Computed values

r2SCAN+D3(BJ) predicts that a sheet of Sn2Se3Te in Pm (1 layer) (remark: doubtful) has an electron affinity χ of 5.51 eV. PBEsol gives Zn incorporated on the Pd sublattice (site 1 of 2) in Co3PtPd2 in No. 156 (dopant: Zn, 12.5%) a density of states within about 0.4 eV of the Fermi energy of 1.017 states/eV per atom, a spin polarization around the Fermi energy of -60.68 %, a total magnetic moment per cell of 24.04 μB and a maximum local spin moment of 1.926 μB. r2SCAN+rVV10 predicts that ZrCo4Ge6 in No. 121 has an average volume per atom of 14.5 Å^3/atom. PBEsol gives H incorporated on the O sublattice (site 2 of 4) in SrCaRu2O6 in No. 38 (1 out of 18) a substitutional energy of 2.87 eV. r²SCAN gives Ti3Ta3V2C4 in P3m1 a unit-cell parameter a of 3.081 Å and a cell length c of 18.85 Å. r2SCAN-L predicts that Li3CdTi4Al4Ga4 in No. 42 (remark: doubtful: it includes the strain energy of another functional's geometry) has an enthalpy of mixing ΔH_mix from the Pmm2 end members CdTiAlGa and LiTiAlGa of 7.927 meV per atom. PBEsol predicts that the (001) surface of Ni2Cu in I41/amd (5.2 Å film) (remark: doubtful) has a magnetic moment of 0.43 Bohr magnetons per atom. HSE06 predicts that Cl incorporated on the N sublattice (next to 2 Hf, 1 Nb and 3 Zr) in HfZr2NbN4 in No. 10 (1 out of 16) has a substitutional energy of 4.40 eV. LDA gives the (100) surface of NpCu2Ge2 in I4/mmm (8.0 Å film) a work function Φ of 4.24 eV. rVV10 predicts that KOsOCl4 in No. 12 has a density of states within about 0.2 eV of the Fermi energy of 0.614 states/eV per atom and a spin polarization around the Fermi energy of -58.53 %. r2SCAN+rVV10 gives Co3C2Se2O10 in No. 12 a maximum local spin moment of 2.649 μB. r²SCAN gives cubic Ca2Sn in No. 225 a unit-cell parameter a of 7.544 Å.